Calculated properties

Q: What does binary-encounter-Bethe (BEB) theory on Hartree-Fock orbitals with an ωB97M-V threshold give for gaseous P(NH2) (name: amidophosphorus) (remark: not checked against measurements; a ground state's spin is unsure)?
A: The total ionisation cross section σ_ion for 50 eV electrons is 6.21 Å², the total ionisation cross section σ_ion for 70 eV electrons is 6.34 Å², the total ionisation cross section σ_ion for 100 eV electrons is 5.99 Å², the total ionisation cross section σ_ion for 200 eV electrons is 4.57 Å², the total ionisation cross section σ_ion for 500 eV electrons is 2.60 Å² and the total ionisation cross section σ_ion for 1000 eV electrons is 1.56 Å².

Task: estimate the PBEsol on rescaled r2SCAN geometries result for a freestanding 0.7-nm-thick (10-10)-oriented thin film of elemental ruthenium (#194) (6 atomic layers, both faces Ru-terminated and cut 0.78 Å above the next layer, with 8.7 F atoms/nm² adsorbed in an ordered layer on the top face, 300 K, current along [0001]) (remark: not checked against measurements; functionals differ widely on its moments).
Answer: ballistic conductance per unit width at E − EF = -0.2 eV 8.87 G₀/nm, ballistic conductance per unit width at E − EF = -0.1 eV 8.79 G₀/nm, ballistic conductance per unit width at E − EF = +0.1 eV 8.36 G₀/nm and ballistic conductance per unit width at E − EF = +0.2 eV 7.51 G₀/nm

Task: estimate the DD-RSH-CAM result for B in an interstitial position in cubic diamond (carbon) (remark: the guest may have taken a host atom's site).
Answer: shortest B–C bond length, q = 0 1.57 Å, shortest B–C bond length, q = -1 1.55 Å and shortest B–C bond length, q = -2 1.55 Å

Task: estimate the rev-vdW-DF2 result for Ga in place of one Co atom 4.1 Å below the Al/Co-terminated CoAl(110) surface.
Answer: height h of Ga above the top atoms of the bare surface -4.06 Å, deviation of the gallium atom from the regular lattice position 0.08 Å, nearest-neighbor Ga–Al distance 2.54 Å, nearest-neighbor Ga–Co distance 2.76 Å, Bader effective charge of Ga -1.00 e and maximum host-atom displacement 0.17 Å

Q: What does r2SCAN+rVV10 give for isolated Sb atom on substrate-free 1H-WSe2 single layer with a same-side Se vacancy pair on nearest-neighbour sites of the upper face (remark: not checked against measurements)?
A: The energy barrier for penetration through the sheet from above, measured from the landing site is 5.63 eV and the permeation barrier through the sheet from the lower side, relative to the adsorption site where the atom lands is 2.48 eV.

Q: What does r2SCAN+rVV10//rev-vdW-DF2 give for the reaction CF3C(O)2CHC(CF3)O* → hfac* + O* on Ir(111) (hfac: hexafluoroacetylacetonate) (remark: not checked against measurements)?
A: The reaction energy with each species adsorbed separately is -0.27 eV.

Q: What does r2SCAN + T-matrix and Boltzmann transport give for P on In's site in zinc-blende InAs (F-43m) (charge +2, no free-carrier scattering) (remark: this method missed its lab check on dopants that give free carriers; the defect's scattering is probably a little low; the host's gap nearly or wholly closes in this functional)?
A: The phononic thermal conductivity at 300 K with 1 × 10¹⁷ defects per cubic centimeter is 24.2 W/mK, the lattice thermal conductivity (LTC) with 1 × 10^18 defects/cm^3 at T = 300 K is 24.0 W/mK, the 300 K lattice thermal conductivity at a defect density of 1E19 cm-3 is 22.5 W/mK, the lattice thermal conductivity κL (300 K, 1e20 defects/cm³) is 16.2 W/mK and the phonon heat conductivity for 1 × 10²¹ defects per cubic centimeter at 300 K is 8.03 W/mK.

Q: What does transition-state theory on rev-vdW-DF2//r2SCAN+rVV10 give for the reaction [C2H5O]* + MoCl5 → Cl* + [C2H5O]MoCl4 at a full inhibitor layer of ethanol (bound by EtOH + OH* → C2H5O* + H2O; 5.6 per nm²) on Cu2O(100) with bridging OH at an areal density of 5.6/nm², standing in for copper's native oxide (1.43 nm² cell, gas at 10 Pa) (remark: not checked against measurements; from a constrained structure, not a true saddle; with estimated vibrations)?
A: The decadic logarithm of the reaction probability per incident molecule at 400 °C is -6.1.